First-principles data

Al3MnNi2Y3 in P-62m, -2.25% biaxial strain in the (0001) plane, other dimensions held
functional: MS-B86bl
calculated bandgap energy: 0.0 eV

CuAg9 in Pmmm
functional: HSE06
ΔE_f: 0.0 eV/atom